DFT results

Task: estimate the an independent-particle absorption spectrum (r²SCAN+D4, shifted to HSE06's gap) result for ThTe2Br2 in C2/m.
Answer: high-frequency dielectric constant ε_∞ in the independent-particle approximation 6.92, IPA birefringence Δn(0) in the static limit 0.819, zero-frequency IPA refractive index n(0) 2.63 and calculated absorption onset relative to the band gap 0.98 eV